First-principles data

single N atom adsorbed on Ru(0001) / transition-state theory on RPBE with r2SCAN+rVV10's prefactor (remark: the same calculation in r2SCAN+rVV10 missed its lab check on barriers) / jump rate per path along the easiest diffusion direction at 25 °C: 0.061 s⁻¹ / jump rate per path along the easiest diffusion direction at 100 °C: 45 s⁻¹ / jump rate per path along the easiest diffusion direction at 250 °C: 84000 s⁻¹ / jump rate per path along the easiest diffusion direction at 400 °C: 5.5e+06 s⁻¹